DFT results

orthorhombic La<sub>3</sub>Co<sub>2</sub>Sn<sub>7</sub> [Cmmm] by GAM (remark: doubtful: it includes the strain energy of another functional's geometry) -> formation energy -0.38 eV/atom
orthorhombic Ti<sub>2</sub>Rh<sub>2</sub>Co<sub>2</sub>ZnAl [Imma] by WC (remark: doubtful: it includes the strain energy of another functional's geometry) -> formation energy -0.71 eV/atom
rhombohedral CaCu<sub>2</sub>Al [R-3m] by r2SCAN -> formation energy -0.28 eV/atom
orthorhombic CBr<sub>2</sub>Te<sub>4</sub> [Pna2<sub>1</sub>] by PBEsol (remark: doubtful: it includes the strain energy of another functional's geometry) -> formation energy 0.21 eV/atom
WNi2Ga [P4/mmm] by MS0 -> formation energy -0.17 eV/atom
monoclinic SnMoS<sub>4</sub> [P2/m] by SCAN (remark: doubtful: it includes the strain energy of another functional's geometry) -> formation energy -0.46 eV/atom
Ti3V2Cr3 [Immm] by PBEsol -> formation energy 0.03 eV/atom
orthorhombic MgHgZn<sub>3</sub>Se<sub>5</sub> [Imm2] by WC -> formation energy -0.66 eV/atom